## a Ga vacancy near the interface of Al2O3 on As-terminated In0.5Ga0.5As(001), 2.4 Å into the In0.5Ga0.5As from interface 1, the upper As-terminated (001) face of In0.5Ga0.5As against Al2O3, at a site bonded to 4 As
TASK results
remark: one site in one model; one charge is only metastable; the defect moves or rebonds away from this site; includes a wider rearrangement of the stack; not converged with the cell's size; a lower state of another sort isn't counted; the same calculation in HSE06 missed its lab check
thermodynamic charge transition level ε(+1/0) referenced to the In0.5Ga0.5As valence band maximum: 0.88 eV

## V_Ga near the interface of pseudomorphic In0.5Ga0.5As on InP(001), 5.2 Å into the In0.5Ga0.5As from interface 1, at a site bonded to 4 As
TASK results
remark: one site in one model; one charge is only metastable; the defect moves or rebonds away from this site; not converged with the cell's size; the same calculation in HSE06 missed its lab check
thermodynamic charge transition level ε(+3/+1) referenced to the In0.5Ga0.5As valence band maximum: -0.34 eV
thermodynamic charge transition level ε(+2/+1) referenced to the In0.5Ga0.5As valence band maximum: -0.63 eV
thermodynamic charge transition level ε(+1/0) referenced to the In0.5Ga0.5As valence band maximum: 0.83 eV